DFT results

formula  functional  remark  shortest adatom–Cu bond length at the global-minimum site [Å]  vertical distance above the outermost atom of the clean surface, at the minimum-energy site [Å]  Bader charge at the most stable site [e]  size of the adatom's Hirshfeld spin moment at its lowest-energy binding site [μ_B]
Ru monomer on Cu(111) with a quarter of the first-layer atoms replaced by Sn  r2SCAN+rVV10  functionals disagree on its spin; the added element's arrangement is assumed  2.46  1.15  -0.06  2.03